DFT results

optB88-vdW run on WGaP (space group C2), +4.5% biaxial strain in the (001) plane, other dimensions held finished: calculated band gap = 0.00 eV
HSE06 hybrid DFT run on InAl5As3P3 (space group P3m1, no. 156), -1.5% uniaxial strain along [11-20] finished: calculated band gap = 1.13 eV
r2SCAN meta-GGA run on Cu3Ag3In2 (space group R-3m, no. 166) finished: calculated band gap = 0.00 eV
HSE06 hybrid DFT run on AgAlZrTe4 (space group I-4, no. 82) finished: calculated band gap = 1.60 eV
r²SCAN+D3(BJ)-ATM run on C4H12F4O2Se2Sn2 (space group P-1, no. 2), at 1.5 GPa finished: calculated band gap = 3.92 eV
HSE06 hybrid DFT run on BeHgZnCdS4 (space group Cm, no. 8) finished: calculated band gap = 2.25 eV
HSE06 hybrid DFT run on zinc orthosilicate-II finished: calculated band gap = 4.66 eV [experiment: Zn2SiO4 (willemite, R-3): band gap = 5.4 eV]
DFT-LDA run on Pd9AuSn2 (space group P-3m1, no. 164) finished: calculated band gap = 0.00 eV
rev-vdW-DF2 run on VPtS3Se (space group P3m1, no. 156), no spin finished: calculated band gap = 0.00 eV
AM05 run on BaHg4Sb2 (space group C2/m, no. 12) finished: calculated band gap = 0.00 eV
HISS run on La4Zn4Al3In (space group Pm, no. 6), -1.5% uniaxial strain along [100] finished: calculated band gap = 0.00 eV
DFT-LDA run on Ti6CoS2 (space group P-62m, no. 189) finished: calculated band gap = 0.00 eV